{"formula": "monoclinic RbAsSe₃", "sg": "P2₁, monoclinic", "xc": "r2SCAN+rVV10", "calculated energy gap [eV]": 1.5}
{"formula": "trigonal RbK₂HoV₂O₈", "sg": "P3̄m1, trigonal", "xc": "HSE06", "remark": "4f levels left out", "calculated energy gap [eV]": 5.0}
{"formula": "monoclinic CmPO₄", "sg": "P2₁/c, monoclinic", "xc": "HSE06", "calculated energy gap [eV]": 7.0}
{"formula": "triclinic KPbCu₂Br₆", "sg": "P1, triclinic", "xc": "HSE06", "calculated energy gap [eV]": 0.1}
{"formula": "triclinic Li₂CaUCl₈", "sg": "P1̄, triclinic", "xc": "HSE06", "calculated energy gap [eV]": 3.3}
{"formula": "monoclinic Nb₂CoP", "sg": "P2₁/m, monoclinic", "xc": "r2SCAN", "calculated energy gap [eV]": 0.0}
{"formula": "rhombohedral BaEu₂(PO₄)₂", "sg": "R3̄m, rhombohedral", "xc": "HSE06", "calculated energy gap [eV]": 3.8}
{"formula": "triclinic Li₃Mn₂Cr₂O₈", "sg": "P1̄, triclinic", "xc": "HSE06", "calculated energy gap [eV]": 2.4}
{"formula": "orthorhombic Mg₉Ag₁₁Al₄", "sg": "Cmmm, orthorhombic", "xc": "r2SCAN", "calculated energy gap [eV]": 0.0}
{"formula": "triclinic CuAsO₂", "sg": "P1̄, triclinic", "xc": "r2SCAN+rVV10", "calculated energy gap [eV]": 1.3}
{"formula": "monoclinic Sr₃Ag₈In₃", "sg": "C2/m, monoclinic", "xc": "r2SCAN", "calculated energy gap [eV]": 0.0}
{"formula": "Cs5TcO4F2", "sg": "Amm2", "xc": "HSE06", "calculated energy gap [eV]": 2.4}
{"formula": "C30H24Mo4N6Ni2O14", "sg": "P-1", "xc": "HSE06", "calculated energy gap [eV]": 3.4}
{"formula": "spinel Y2MgS4", "sg": "Fd-3m", "xc": "GW (G₀W₀@r2SCAN)", "calculated energy gap [eV]": 3.6, "measured": "Y2MgS4 (phase not stated): band gap = 2.38 eV (monoclinic)"}
{"formula": "orthorhombic CaPtGe", "sg": "Imm2, orthorhombic", "xc": "HSE06", "calculated energy gap [eV]": 0.0}
{"formula": "rhombohedral CsRuCl₆", "sg": "R3̄m, rhombohedral", "xc": "HSE06", "calculated energy gap [eV]": 1.7}
{"formula": "NiHf3S6", "sg": "R-3", "xc": "HSE06", "calculated energy gap [eV]": 0.0}
{"formula": "CuSe3O9", "sg": "Cc", "xc": "r2SCAN+U", "calculated energy gap [eV]": 2.3}
{"formula": "orthorhombic Au₃GaSi", "sg": "Cmcm, orthorhombic", "xc": "HSE06", "calculated energy gap [eV]": 0.0}
{"formula": "monoclinic Sr₂Mn₃O₈", "sg": "C2/m, monoclinic", "xc": "HSE06", "calculated energy gap [eV]": 3.3}
{"formula": "orthorhombic CrNiAs₂", "sg": "Pnnm, orthorhombic", "xc": "r2SCAN", "calculated energy gap [eV]": 0.0}
{"formula": "monoclinic CsTlHgCl₄", "sg": "P2₁/m, monoclinic", "xc": "HSE06", "calculated energy gap [eV]": 3.9}
{"formula": "rhombohedral KPaP₂", "sg": "R3̄m, rhombohedral", "xc": "HSE06", "calculated energy gap [eV]": 2.1}
{"formula": "tetragonal Sr₄SnS₅", "sg": "I4, tetragonal", "xc": "GW (G₀W₀@r2SCAN)", "calculated energy gap [eV]": 3.2}